Calculated properties

trigonal MoNi$_{2}$S$_{2}$Se$_{4}$ in P3m1 / r2SCAN+rVV10 / formation energy -0.4 eV atom⁻¹
monoclinic Au$_{2}$Ca$_{5}$ in C2/c / optPBE-vdW (remark: doubtful: it includes the strain energy of another functional's geometry) / formation energy -0.6 eV atom⁻¹
tetragonal SnAgPd in P4/nmm / GGA-PBEsol / formation energy -0.3 eV atom⁻¹
La6As3PSe2 in C2/m / HSE / formation energy -2.0 eV atom⁻¹
BaSrSnS4 in I4mm / r²SCAN / formation energy -1.5 eV atom⁻¹
tetragonal AgNbGe$_{2}$ in P4/nmm / BEEF-vdW / formation energy -0.1 eV atom⁻¹
tetragonal ordered LaAs$_{0.8}$Sb$_{0.2}$ in I4/mmm / AM05 (remark: doubtful: it includes the strain energy of another functional's geometry) / formation energy -1.4 eV atom⁻¹
orthorhombic CdAu$_{2}$SiS$_{2}$Se$_{2}$ in Fmm2 / HSE / formation energy -0.3 eV atom⁻¹